PtCuLiO4 [#74] by r²SCAN+U => ρλ along the worst axis 72.7 ×10⁻¹⁶ Ω m², degree of transport spin polarisation 100 %
SrNi2(AsO4)2·2H2O [#12] by r²SCAN+U => mean combined spin moment of each Ni atom and the polarization it induces 2 μB
Ir4BaB4 [#86] by r²SCAN => N(EF) 0.48 per eV per atom
NpSc2FeO8 [#65] by r²SCAN+U => mean combined spin moment of each Fe atom and the polarization it induces 5 μB
SnPbBaBr6 [#102] by r²SCAN+rVV10 => DOS-weighted average of E − E_VBM over occupied Sn 5s states -5.00 eV, n(Sn 5p) per atom summed over filled states 1.4, n(Br 4p) per atom summed over filled states 5.5, DOS-weighted average of E − E_VBM over occupied Br 4p states -2.22 eV
CsTcS2O8 [#147] by HSE06 => calculated minimum direct energy gap 2.36 eV
ScPdAgZn [F-43m] by r²SCAN => imaginary dielectric function ε2 (interband only) at 0.5 eV 92, imaginary dielectric function ε2 (interband only) at 0.75 eV 49, imaginary dielectric function ε2 (interband only) at 1 eV 26, imaginary dielectric function ε2 (interband only) at 1.25 eV 10, imaginary dielectric function ε2 (interband only) at 1.5 eV 5.6, imaginary dielectric function ε2 (interband only) at 2 eV 2.8
Ra2PbHfO6 [Fm-3m] by r²SCAN => effective mass of electrons 0.36 m_0